Crystal; Space group; Case; Theory; Remark; Result
ordered Ga0.5Al0.5P0.625As0.375; Cm, no. 8; neutral As-on-P antisite defect (site 1 of 5), 32-atom cell, from the pure elements; PBE; doubtful: it includes the strain energy of another functional's geometry; E_form 0.28 eV
ZrSnS4; P2/m, no. 10; -; PET-OMat-S+D3(BJ) (machine-learned potential); -; bulk elastic modulus 40 GPa
Ga4TeSeS2; -; sheet; r2SCAN; doubtful; ionisation energy 5.58 eV
Hf2P2S; P-3m1, no. 164; (10-11)-oriented surface, 9.3 Å film; PET-OMat-S (machine-learned potential); -; surface energy per unit area 0.94 J m-2
D019 WCo3; -; (0001)-oriented surface, 8.1 Å film; PBE; -; workfunction 4.79 eV
Mn2CdSi; P4/mmm, no. 123; (110)-oriented surface, 5.8 Å film; LDA; -; "density of electronic states g(E) within roughly 0.2 eV on either side of the Fermi level 0.864 states/eV per atom; spin polarization ratio near the Fermi energy -31.65 %; maximum site-projected spin moment 3.251 μ_B"
HfTaC2; R-3m, no. 166; (11-20)-oriented surface, 9.6 Å film; PBEsol; -; workfunction 3.80 eV
TiSb2; I4/mcm; (101) surface, 8.7 Å film; LDA; -; density of electronic states g(E) within roughly 0.2 eV on either side of the Fermi level 0.670 states/eV per atom
rutile IrO2; -; P dopant on an O site, 1 in 16; SevenNet-0 (machine-learned potential); -; energy of substitution 3.40 eV
tetragonal ZrH2; -; neutral Zr vacancy defect, 24-atom cell, H-rich; PBEsol; doubtful: the cell, or its vacuum, may be too small for this result; E_form 1.27 eV
NiAs-type ScTe; P63/mmc, no. 194; Y dopant on a Sc site, under +1% of biaxial strain in the (0001) plane, 1 in 18; PBEsol; -; density of electronic states g(E) within roughly 0.4 eV on either side of the Fermi level 0.748 states/eV per atom
La4BiSb; I4mm, no. 107; Sn dopant on a Sb site, 1 in 5; PET-MAD-S 1.6 (machine-learned potential); -; energy of substitution 0.84 eV